Computed values

Task: estimate the DFT (r2SCAN) result for an In atom (neighbours O at 2.01, 2.07, 2.07 and 2.25 Å; nearest metal Zn at 3.16 Å; 2.31 Å from the defect) at an O vacancy (charge +1; the missing O was bonded to 1 In, 1 Ga and 1 Zn; nearest metals Ga at 1.6 Å, In at 2.3 Å, Zn at 2.6 Å, Ga at 3.4 Å and Zn at 3.5 Å) in amorphous In-Ga-Zn oxide (In:Ga:Zn = 2:1:1) (remark: a learned potential made the glass; this form is never the stable one in HSE06).
Answer: s-projected atomic spin population (PAW sphere) 0.008 electrons, spin-up minus spin-down p occupancy of the atom's PAW sphere 0.018 electrons and spin-up minus spin-down d occupation in the atom's PAW sphere 0.011 electrons

Task: estimate the DFT (r2SCAN) result for a Si dangling bond (backed by two Si and one Ge, a model of the Pb1 centre) near the interface of SiO2 on Si0.5Ge0.5(001) strained to Si (1.0 Å into the Si0.5Ge0.5 from interface 1, total charge +1, reaction: Si-H + H in a bond of the channel → bare Si + H2) (remark: one path at one site in one model; the reactants have a lower arrangement; only H's modes are counted; the same calculation in HSE06 missed its lab check).
Answer: vibrational zero-point term in the forward activation barrier for ¹H -0.070 eV, ΔZPE of the forward barrier for D -0.050 eV, zero-point energy correction to the reverse barrier for hydrogen 0.010 eV, ΔE_ZPE,rev (D) 0.007 eV, reaction-energy shift from zero-point motion for ¹H -0.080 eV and change in reaction energy due to zero-point energy, deuterated -0.057 eV

Task: estimate the HSE06 ΔSCF on r2SCAN+rVV10 geometries result for a surface O atom (bonded to 3 Al, and to Hf of the adsorbate; 1.7 Å below the adsorbate-free surface's top heavy atom) beside intact adsorbed HfI4 on a-Al2O3 (7.2 OH/nm²) (at a coverage of 0.90/nm²) (remark: its lab check passed, but had no case like this; one small patch, and a learned potential made the glass; the surface is metastable, as it has a lower form; a bond of the surface opens).
Answer: O 1s BE (vs. E_vac of the adsorbate-free surface, one-point calibration to experiment) 535.88 eV and O 1s chemical shift referenced to the substrate's own O 1s line -0.11 eV

Q: What does transition-state theory on optB88-vdW//r2SCAN+rVV10 give for the reaction HfCp(NMe2)3 → C11H22HfN3* + H* (by C-H scission; HfCp(NMe2)3 = (cyclopentadienyl)tris(dimethylamido)hafnium) at a full inhibitor layer of trimethylamine (bound by NMe3 → C3H8N* + ½ H2; 3.2 per nm²) on bare (0001) face of ruthenium (at a gas pressure of 10 Pa, in a 1.57 nm² simulation cell) (remark: not checked against measurements; an unconfirmed saddle; assumes that the H is carried off; the inhibitors move aside, over an unknown barrier; with estimated vibrations)?
A: The log10 of the net rate per site in s⁻¹ at 150 °C, ignoring competing reactions is -11.3, the log10 of the net rate per site in s⁻¹ at 250 °C, ignoring competing reactions is -10.5 and the log10 of the net rate per site in s⁻¹ at 350 °C, ignoring competing reactions is -9.9.

Task: estimate the DFT (r2SCAN) result for an O atom (bonded to 2 In and 1 Ga; 3.76 Å from the defect) at an O vacancy (charge +2; the missing O was bonded to 2 In and 1 Ga; nearest metals In at 2.2 Å, In at 2.4 Å, Ga at 2.8 Å, Ga at 3.1 Å and Ga at 3.4 Å) in amorphous In-Ga oxide (In:Ga = 1:1) (remark: not checked against measurements; a learned potential made the glass; includes a lasting rearrangement of the glass; without the cell's charged background, about 0.2 eV higher per unit of positive charge; with the core hole its sign may differ).
Answer: initial-state contribution to the O 1s binding energy shift from the average over O atoms in the defect-free film 0.36 eV and O 1s binding energy shift in the initial-state approximation, relative to the same atom without the defect 0.10 eV

Task: estimate the r2SCAN ΔSCF on HSE06 geometries result for the mean line of the regular Si atoms inside the amorphous Al2SiO5 in a stack of (0001) GaN capped with Al2SiO5 (remark: one small model of the interface).
Answer: Si 2p BE referenced to the GaN VBM (calibrated to a single experimental peak) 101.07 eV

Q: What does r2SCAN+rVV10 give for the reaction Ti* + 4 F* + 3 CH4(g) → Ti vacancy + TiF(CH3)3(g) + 3 HF(g) at a top Ti atom (originally bonded to 4 O and 2 F) on anatase TiO2(101) after fluorination to 10.3 F nm⁻² (cell area 1.16 nm²) (remark: this method missed its lab check on which materials etch)?
A: The overall ΔE per removed atom is 10.45 eV.

Q: What does ωB97M-V/C-PCM//B3LYP-D4 give for acid hydrolysis of the Si–C bond in the low-k organosilicate cluster model SiF3-CH3 by aqueous H3O⁺ (3 additional explicit H₂O, etchant at 1 mol L⁻¹, associative reaction path) (remark: this method missed its lab check; probably too high, as the hydronium must stay beside the bond)?
A: The Gibbs energy of the fourth transition state relative to the separated reactants (Si-O forms, Si-C breaks and 3 H transfers, 25 °C) is 198.5 kJ/mol and the relative Gibbs energy of the post-reaction complex (25 °C, separated reactants as zero) is -22.0 kJ mol⁻¹.

Q: What does PBE0-D3(BJ)//ωB97X-D3(BJ) give for gaseous CoCl3 (name: cobalt trichloride) (remark: not checked against measurements)?
A: The IP_vert is 11.08 eV, the adiabatic ionisation potential (AIP) for forming the rearranged cation is 10.81 eV, the EA_v is 3.96 eV and the adiabatic EA is 4.29 eV.

Task: estimate the BEEF-vdW on rescaled rev-vdW-DF2 geometries result for a substitutional N atom in the top layer of Ir(111) (structural relaxation displaces nitrogen from the site) (remark: the same calculation in rev-vdW-DF2 missed its lab check on pure metals; metastable, as the impurity lies lower away from the site).
Answer: reaction energy of N-for-Ir substitution by NH3 gas, with 3/2 H2(g) and solid Ir as by-products 2.30 eV and energy of segregation from the corresponding site 4.4 Å deep to this site (negative if favorable) -2.24 eV

Q: What does r2SCAN on r2SCAN+rVV10 geometries give for a Ge atom (in Cl2Ge; bonded to 2 Cl, and to Si of the surface) of reacted GeCl4 (split into Cl2Ge (on Si) and 2 × Cl (on Si)) on bare Si(100) p(2×2) surface with tilted dimers (at a coverage of 0.85/nm²) (remark: other products may be lower)?
A: The ground-state Bader charge of Ge is 0.66 e.

Q: What does DFT-PBEsol give for B substitution for Si at the (103)[010] symmetric tilt GB in C11b-type WSi2 (1 solute atom per 1.00 nm²) (remark: not checked against measurements)?
A: The segregation energy at the most stable site, relative to a substitutional site in bulk WSi2 (negative = favorable segregation) is -0.27 eV.

Task: estimate the transition-state theory on r2SCAN+rVV10 result for the reaction O-H* + Ru(tmm)(CO)3 → O-Ru(CO)3(tmm·H)* (Ru(tmm)(CO)3 = tricarbonyl(trimethylenemethane)ruthenium) at a full inhibitor layer of 2,2,6,6-tetramethyl-3,5-heptanedione (enol) (bound by Hthd + OH* → C11H19O2* + H2O; 1.4 per nm²) on a-SiO2 (4.1 OH/nm²) (at a gas pressure of 10 Pa, in a 1.45 nm² simulation cell) (remark: not checked against measurements; an unconfirmed saddle; one patch of a glass that a learned potential made; the product can fall back, so it assumes a further step that takes 1 s; the reference layer relaxed to a lower form; the slab has a lower form; with estimated vibrations).
Answer: log10 of the net rate per site in s⁻¹ at 150 °C, ignoring competing reactions -22.1, log10 of the net rate per site in s⁻¹ at 250 °C, ignoring competing reactions -20.6 and log10 of the net rate per site in s⁻¹ at 350 °C, ignoring competing reactions -19.6

Q: What does detailed balance with unit sticking on rev-vdW-DF2 give for Al(CH3)F2 on the Al-terminated (110) surface of Al3Ta (remark: this method missed its lab check on binding energies)?
A: The common logarithm of the desorption rate coefficient k_des in s⁻¹ at 200 °C is -4.2, the common logarithm of the desorption rate coefficient k_des in s⁻¹ at 300 °C is -0.5 and the common logarithm of the desorption rate coefficient k_des in s⁻¹ at 400 °C is 2.1.

Task: estimate the hybrid DFT (HSE06) result for a Si vacancy near the interface of SiO2 on 4H-SiC(11-20) (6.8 Å past interface 2 into 4H-SiC, position bonded to 4 carbon atoms) (remark: one site in one model).
Answer: net spin moment of the cell at charge -1 3 Bohr magnetons, minimum C–C distance across the vacancy (q = -1) 3.32 Å and maximum on-site spin moment from Hirshfeld partitioning, on C, charge state -1 0.49 Bohr magnetons

Task: estimate the DFT (r2SCAN) result for Ge (Fd-3m) with Bi on 1.85% of the Ge sites (8.1×10²⁰ cm⁻³) (periodic array of neutral dopants, at the undoped r2SCAN lattice, no spin-orbit coupling, conduction band edge taken at L) (remark: not checked against measurements).
Answer: Fermi-surface band velocity as a fraction of the undoped band's, corrected for folding by the dopant superlattice 0.98, spectral weight retained by the unfolded band at EF 92 %, Bi-projected weight of the band at EF 5.1 % and projection of the pristine host band onto the atom the dopant replaces, at the Fermi surface 1.9 %

Task: estimate the scalar-relativistic LDA result for an isolated neutral V–W atom pair (lowest-lying state found, measured from the free-atom dissociation limit) (remark: not checked against measurements; lacks spin-orbit coupling, which matters here).
Answer: pair potential V(r) at r = 1 Å 116.8 eV, pair potential V(r) at r = 1.1 Å 65.87 eV, pair potential V(r) at r = 1.2 Å 35.23 eV, pair potential V(r) at r = 1.3 Å 16.75 eV, pair potential V(r) at r = 1.4 Å 5.877 eV and pair potential V(r) at r = 1.5 Å -0.184 eV

Task: estimate the HSE06 on r2SCAN+rVV10 geometries result for (Ga + Sb)-doped rutile TiO2 (8-f.u. cell, Ti sites substituted with 1 Ga and 1 Sb) (minimum-energy arrangement among those tried, cell and ions relaxed to zero stress, Imm2) (remark: not checked against measurements).
Answer: theoretical band gap 3.5 eV

Task: estimate the harmonic transition-state theory on rev-vdW-DF2 result for the reaction RhO(hfac)* → Rh(hfac)* + O* on Rh(211) (hfac: hexafluoroacetylacetonate) (remark: this method missed its lab check on barriers; the barrier may be far too high, as the path may not begin at the reactant's lowest pose; no saddle was found on the path).
Answer: decadic logarithm of the forward rate coefficient in s⁻¹ at 200 °C 6.4, decadic logarithm of the forward rate coefficient in s⁻¹ at 300 °C 7.8, decadic logarithm of the forward rate coefficient in s⁻¹ at 400 °C 8.7 and log₁₀(k_−1/s⁻¹), reverse step, per site with θ = 1 for each reacting adsorbate, T = 300 °C 7.6

Q: What does ωB97M-V/SMD//B3LYP-D4 give for HF attack on an In(OH)2(H2O)-NHIn(OH)2(H2O) cluster representing InN with In–N bond rupture in aqueous medium (pathway with the entering group first bound to the metal, at 1 M etchant with 3 more explicit waters) (remark: this method missed its lab check; includes the metal's uptake of water; the metal may hold too few waters; forms with a further bridge, which can be much lower, were left out)?
A: The reactant complex (RC) electronic energy relative to infinitely separated reactants is -122.7 kJ mol⁻¹, the electronic energy of the first transition state (In-F bond formation) relative to the separated reactants is -105.3 kJ mol⁻¹, the ΔE_elec (separated reactants → INT, bond intact, new metal-bound group other than H2O) is -138.2 kJ mol⁻¹, the electronic energy of TS2 (In-N bond cleavage and H transfer) relative to the separated reactants is -64.4 kJ mol⁻¹ and the electronic energy of the post-reactive complex measured from the reactants at infinite separation is -129.4 kJ mol⁻¹.

Task: estimate the DFT (r2SCAN) result for a substitutional Cd atom in Al in Fm-3m.
Answer: point-defect relaxation volume from a 216-site supercell calculation 7.4 Å³ and minimum interatomic distance between the defect atom and Al 2.88 Å

Q: What does HSE06 on r2SCAN geometries give for an O atom (neighbours Ga at 1.91 Å (which has 4 O), Ga at 1.96 Å (5 O), Zn at 1.96 Å (5 O), Zn at 2.23 Å (3 O); 3.18 Å from the defect) at interstitial H (charge -1; as H on metal; nearest metals Zn at 1.6 Å, In at 2.0 Å, In at 3.3 Å, Ga at 3.4 Å and In at 3.6 Å) in amorphous oxide with a metal composition of In:Ga:Zn = 2:2:1 (remark: such values missed their lab check; a learned potential made the glass; usually not the lowest form at this charge; includes a lasting rearrangement of the glass)?
A: The electric quadrupole coupling constant C_Q of the O-17 nucleus is 1.78 MHz and the asymmetry parameter η of the electric field gradient tensor is 0.65.

Task: estimate the HSE06 on r2SCAN geometries result for an In atom (bonded to 6 O; 3.79 Å from the defect) at an O vacancy (charge 0; the missing O was bonded to 2 Ga and 1 Zn; nearest metals Zn at 1.4 Å, Ga at 1.6 Å, Ga at 2.6 Å, Ga at 3.2 Å and Zn at 3.5 Å) in amorphous InGaZnO4 (cooled at 3 K/ps) (remark: such values missed their lab check, which had only other elements; a learned potential made the glass).
Answer: ¹¹⁵In quadrupolar coupling constant C_Q 176 MHz

Task: estimate the CCSD(T)//PBE0-D3(BJ) result for the gas-phase reaction WCl6 + SiH4 → WHCl5 + SiH3Cl (remark: not checked against measurements).
Answer: reaction enthalpy change, ΔH_rxn (298 K) -8.1 kJ mol⁻¹

Task: estimate the r2SCAN+rVV10//rev-vdW-DF2 result for the reaction cyclo[C(CHCH2)CHCHCHCH]* → cyclo[C(CHCH2)CCHCHCH]* + H* on Si-terminated IrSi(011) (axes b < a < c) (remark: the same calculation in rev-vdW-DF2 missed its lab check).
Answer: activation barrier relative to the adsorbed reactant 1.31 eV

Task: estimate the DFT (LDA) result for vacancy-compensated Y-doped Pca2₁ Hf0.5Zr0.5O2, Y on 6.25% of cation sites and vacancies on 1.56% of O sites (one Hf15Zr15Y2O63 quasi-random supercell as a single-domain (111) film, equibiaxial strain of +1%, Voigt axes set with 1 on the long axis and 3 on the polarization vector counted from the fluorite structure) (remark: not checked against measurements).
Answer: d33,eff of a clamped film along the film normal -0.58 pm/V

Task: estimate the r2SCAN+rVV10 result for a free-standing (111) slab of polar orthorhombic (Pca21) ZrO2 with 5 cation layers (polar c axis, 1 O replaced with Cl (2 Cl per O) on each face of a 46 Å² surface cell) (remark: not checked against measurements; it may have no barrier to the lower form; only metastable).
Answer: mean bond distance from O to its 3 nearest-neighbor cations at the surface the polarization points toward 2.13 Å, mean QTAIM charge of O with 3 nearest-neighbour cations at the polarisation's positive face -1.32 e, mean bond distance from O to its 4 nearest-neighbor cations at the surface the polarization points toward 2.24 Å and mean QTAIM charge of O with 4 nearest-neighbour cations at the polarisation's positive face -1.35 e

Q: What does r2SCAN+rVV10 give for polar orthorhombic (Pca21) ZrO2 with Gd on 6.25% of the cation sites, Ti on 3.12% of the cation sites and compensating vacancies on 1.56% of the O sites (stress-free, one quasi-random Zr29Gd2TiO63 cell) (remark: not checked against measurements)?
A: The lattice parameter a is 5.270 Å, the cell parameter b is 5.088 Å and the lattice constant c is 5.112 Å.

Task: estimate the rev-vdW-DF2 result for the decomposition of *CCN to *CN and *C over PtSi(011) with Si termination (axis convention b < a < c) (remark: this method missed its lab check; the surface itself rearranges).
Answer: activation barrier relative to the adsorbed reactant 2.14 eV

Task: estimate the transition-state theory on r2SCAN+rVV10 result for a single Cu adatom on Mo(1 ML, pseudomorphic)/W(110) (remark: not checked against measurements; the added element's arrangement is assumed).
Answer: hop frequency per pathway in the easiest direction at 25 °C 4.4e+07 s⁻¹, hop frequency per pathway in the easiest direction at 100 °C 3.3e+08 s⁻¹, hop frequency per pathway in the easiest direction at 250 °C 3.2e+09 s⁻¹ and hop frequency per pathway in the easiest direction at 400 °C 1.1e+10 s⁻¹

Task: estimate the transition-state theory on optB88-vdW//r2SCAN+rVV10 result for the reaction [C4H9S]* + Hf(NMe2)4 → NMe2* + [C4H9S]Hf(NMe2)3 (Hf(NMe2)4 = tetrakis(dimethylamido)hafnium) at a full inhibitor layer of butanethiol (bound by BuSH + OH* → C4H9S* + H2O; 3.1 per nm²), less one molecule per cell, on a-Ta2O5 (4.7 OH/nm²) (at a gas pressure of 10 Pa, in a 1.27 nm² simulation cell) (remark: not checked against measurements; no saddle was found; one patch of a glass that a learned potential made; the products lie above the transition state; the slab has a lower form; with estimated vibrations).
Answer: log10 of the net rate per site in s⁻¹ at 150 °C, ignoring competing reactions 4.1, log10 of the net rate per site in s⁻¹ at 250 °C, ignoring competing reactions 4.1 and log10 of the net rate per site in s⁻¹ at 350 °C, ignoring competing reactions 4.0

Task: estimate the rev-vdW-DF2 result for MoOCl4 adsorbed on Mo/N-terminated β-Mo2N(001) (remark: this method missed its lab check; some starts fell apart, so it may be short-lived).
Answer: adsorption energy E_ads (negative = bound) -6.29 eV and E_f (vs. Mo(s), HCl(g), H2O(g), H2(g)) -7.09 eV